Simulation summary

With GGA-PBEsol, we obtain for antisite mixing between the sublattices of moly disilicide (MoSi2) [#139] (long-range order parameter 0.50, where 1 is ordered and 0 random) (remark: the lattice partly rebuilt itself on relaxing; a cell changed shape, which a film might not allow) a typical Mo–Mo NN distance of 2.88 Å, a typical distance d(Mo–Si) to the closest Si atom of 2.48 Å and a typical Si–Si NN distance of 2.47 Å.